Simulation summary

## monoclinic Cs2Pr2ThTe6 (C2/m)
r2SCAN+rVV10 shifted to the HSE06 gap results
refractive index n (λ → ∞): 2.46
clamped-ion dielectric permittivity ε(∞): 6.05
real part of the complex refractive index at 589 nm: 2.82
long-wavelength refractive-index anisotropy: 0.201
birefringence at a wavelength of 589 nm: 0.394
threshold energy for direct absorption of 1 per micrometer: 2.58 eV

## monoclinic CsKSnSeS2 (C2/m)
r2SCAN+rVV10 shifted to the HSE06 gap results
refractive index n (λ → ∞): 2.04
clamped-ion dielectric permittivity ε(∞): 4.15
real part of the complex refractive index at 589 nm: 2.13
long-wavelength refractive-index anisotropy: 0.160
birefringence at a wavelength of 589 nm: 0.192
reciprocal dispersive power: 14

## trigonal Rb2HfF6 (P-3m1)
r2SCAN shifted to the HSE06 gap results
refractive index n (λ → ∞): 1.48
clamped-ion dielectric permittivity ε(∞): 2.18
real part of the complex refractive index at 589 nm: 1.48
long-wavelength refractive-index anisotropy: 0.016
birefringence at a wavelength of 589 nm: 0.017
reciprocal dispersive power: 97

## Cs4PbO4 (P21/c)
r2SCAN+rVV10 shifted to the HSE06 gap results
refractive index n (λ → ∞): 1.86
clamped-ion dielectric permittivity ε(∞): 3.46
real part of the complex refractive index at 589 nm: 1.92
long-wavelength refractive-index anisotropy: 0.025
birefringence at a wavelength of 589 nm: 0.028
reciprocal dispersive power: 17

## monoclinic LaTiO3Br (C2/m)
r2SCAN shifted to the HSE06 gap results
refractive index n (λ → ∞): 2.05
clamped-ion dielectric permittivity ε(∞): 4.22
real part of the complex refractive index at 589 nm: 2.11
long-wavelength refractive-index anisotropy: 0.071
birefringence at a wavelength of 589 nm: 0.077
reciprocal dispersive power: 27

## cubic Rb4MgPu3O12 (Im-3m)
r2SCAN shifted to the HSE06 gap results
refractive index n (λ → ∞): 2.33
clamped-ion dielectric permittivity ε(∞): 5.43
real part of the complex refractive index at 589 nm: 2.88
threshold energy for direct absorption of 1 per micrometer: 2.27 eV
computed absorption onset relative to the band gap: 0.24 eV
threshold energy for direct absorption of 10 per micrometer: 2.29 eV

## cubic Tl3TaSe4 (I-43m)
r2SCAN+rVV10 shifted to the HSE06 gap results
refractive index n (λ → ∞): 2.76
clamped-ion dielectric permittivity ε(∞): 7.63
real part of the complex refractive index at 589 nm: 3.07
reciprocal dispersive power: 6.4
threshold energy for direct absorption of 1 per micrometer: 2.92 eV
computed absorption onset relative to the band gap: 0.15 eV

## tetragonal AcBiOS2 (P4/nmm)
r2SCAN shifted to the HSE06 gap + spin-orbit coupling results
refractive index n (λ → ∞): 3.62
clamped-ion dielectric permittivity ε(∞): 13.1
real part of the complex refractive index at 589 nm: 3.73
long-wavelength refractive-index anisotropy: 1.213
birefringence at a wavelength of 589 nm: 1.058
threshold energy for direct absorption of 1 per micrometer: 0.79 eV

## orthorhombic Na2LiTlBr4 (Cmcm)
r2SCAN shifted to the HSE06 gap + spin-orbit coupling results
refractive index n (λ → ∞): 1.85
clamped-ion dielectric permittivity ε(∞): 3.44
real part of the complex refractive index at 589 nm: 1.91
long-wavelength refractive-index anisotropy: 0.023
birefringence at a wavelength of 589 nm: 0.023
reciprocal dispersive power: 22

## triclinic C23H24Cl2CoN5O2P (P1)
r2SCAN+rVV10 shifted to the HSE06 gap results
refractive index n (λ → ∞): 1.72
clamped-ion dielectric permittivity ε(∞): 2.95
real part of the complex refractive index at 589 nm: 1.75
long-wavelength refractive-index anisotropy: 0.099
birefringence at a wavelength of 589 nm: 0.111
reciprocal dispersive power: 32

## Rb3LaPu2O9 (P3m1)
r2SCAN shifted to the HSE06 gap results
refractive index n (λ → ∞): 2.13
clamped-ion dielectric permittivity ε(∞): 4.54
real part of the complex refractive index at 589 nm: 2.25
long-wavelength refractive-index anisotropy: 0.009
birefringence at a wavelength of 589 nm: 0.012
threshold energy for direct absorption of 1 per micrometer: 2.87 eV

## trigonal TlScVCl6 (P-31c)
r2SCAN+U+rVV10 shifted to the HSE06 gap results
refractive index n (λ → ∞): 1.84
clamped-ion dielectric permittivity ε(∞): 3.37
real part of the complex refractive index at 589 nm: 1.88
long-wavelength refractive-index anisotropy: 0.004
birefringence at a wavelength of 589 nm: 0.001
reciprocal dispersive power: 22